- ordered Mg₀.₅Cd₀.₅Se₀.₂₅Te₀.₇₅ (space group C2, #5), point defect V_Mg (q = 0) (next to 1 Se and 3 Te), periodic cell with 32 atoms: r²SCAN+D4 (remark: doubtful: the moment doesn't fit the electron count, so bands are partly filled on this k-mesh) M_tot per cell 1.742 μ_B, maximum atom-resolved spin moment 0.307 μ_B